Computed values

| Compound | System | Functional | Remark | Result |
|---|---|---|---|---|
| NbAs (101) [I4_1md] on SnF3 (110) [Fm-3m] | - | r2SCAN+rVV10 with HSE06 band edges | this method failed a lab check: a barrier's change between two metals on one substrate | Ec − EF at the interface 1.10 eV; EF − Ev at the interface 2.87 eV |
| substitutional As on the Si site at the Ti3SiC2(0001)/4H-SiC(0001) interface | 3.05×10¹⁴ atoms/cm² | DFT (r2SCAN) | the cell has a built-in field; a lone dopant may differ; an idealized interface; this method failed its lab check on Si and Ge | electron Schottky barrier height 0.54 eV; p-type Schottky barrier height 2.06 eV |
| NbN (10-11) [P-6m2] on Ba3P4 (010) [Fdd2] | - | r2SCAN+rVV10 with HSE06 band edges | this method failed a lab check: a barrier's change between two metals on one substrate | Ec − EF at the interface 0.58 eV; EF − Ev at the interface 0.49 eV |
| ZrIr3 (100) [Pm-3m] on MgF2 (110) [P4_2/mnm] | - | r2SCAN+rVV10 with HSE06 band edges | this method failed a lab check: a barrier's change between two metals on one substrate | Ec − EF at the interface 2.84 eV; EF − Ev at the interface 6.79 eV |
| CoAl on a Ga2AsP (110) substrate | - | r2SCAN with HSE06 band edges | this method failed a lab check: a barrier's change between two contacts on one III–V crystal; this method failed a lab check: a barrier's change between two nitrides or other such compounds on Si or Ge | Ec − EF at the interface 0.89 eV; EF − Ev at the interface 0.92 eV |
| Ta2Ni (110) [I4/mcm] on CaAgP (10-10) [P-62m] | - | r2SCAN+rVV10 with HSE06 band edges | this method failed a lab check: a barrier's change between two metals on one substrate | Ec − EF at the interface -0.20 eV; EF − Ev at the interface 0.34 eV |
| amorphous Ta0.7La0.3O2.2 on monolayer MoSe2 | - | r2SCAN with hybrid band edges | a learned potential made the glass; this method failed its lab check | conduction band offset Ec(Ta0.7La0.3O2.2) − Ec(MoSe2) 1.493 eV; valence band offset Ev(MoSe2) − Ev(Ta0.7La0.3O2.2) 2.435 eV |
| Cu2GeTe3 (121) [Imm2] on FeP2 (001) [Pnnm] | - | r2SCAN+rVV10 with HSE06 band edges | this method failed a lab check: a barrier's change between two metals on one substrate | Ec − EF at the interface 0.59 eV; EF − Ev at the interface 1.02 eV |
| TiB (101) [Pnma] on ZnS (10-10) [P6_3mc] [4H polytype] | - | r2SCAN+rVV10 with HSE06 band edges | this method failed a lab check: a barrier's change between two metals on one substrate | Ec − EF at the interface 1.19 eV; EF − Ev at the interface 2.25 eV |
| CuAl (001) [C2/m] on CuGaO2 (01-12) [R-3m] | - | r2SCAN+rVV10 with HSE06 band edges | this method failed a lab check: a barrier's change between two metals on one substrate | Ec − EF at the interface 0.58 eV; EF − Ev at the interface 1.86 eV |
| W (100) [Pm-3n] on Fe2O3 (10-11) [R-3c] | - | r2SCAN+rVV10 with HSE06 band edges | this method failed a lab check: a barrier's change between two metals on one substrate | Ec − EF at the interface 1.21 eV; EF − Ev at the interface 2.23 eV |
| YZn12 on an AlP (001) substrate | - | r2SCAN with HSE06 band edges | this method failed its lab check | Ec − EF at the interface 0.56 eV; EF − Ev at the interface 1.69 eV |